{"compound": "HfO2 containing an isolated tin atom at chemical potential Δμ(O) = −2 eV", "method": "HSE06", "adiabatic detrapping energy of the first captured electron [eV]": 0.812, "optical trap depth E_opt for the first electron [eV]": 2.05, "effective correlation energy U [eV]": -0.352, "binding energy [eV]": 0.000}